First-principles data

## cubic AlY3O (space group Pm-3m), Ta_Y center, substitution level 1/24
r²SCAN+D3(BJ)-ATM results
remark: doubtful
substitution energy E_sub: 2.41 eV

## trigonal ZnCd5Se3Te3 (space group P3m1), P_Te center (site 2 of 3), substitution level 1/9
DFT (LDA) results
remark: doubtful: it includes the strain energy of another functional's geometry
substitution energy E_sub: 1.19 eV

## MnCO3 (space group P2/c), B substituting for C, 1 in 6
hybrid DFT (HSE06) results
remark: not the ground state
substitution energy E_sub: -1.42 eV

## GaTa2C MAX phase, Y_Ta center, substitution level 1/16
optPBE-vdW results
substitution energy E_sub: 0.12 eV